Ag2In4AsPTe4 [C222] by vdW-DF-cx => enthalpy of mixing ΔH_mix from the I-4m2 end members AgIn2AsTe2 and AgIn2PTe2 -0.027 meV atom⁻¹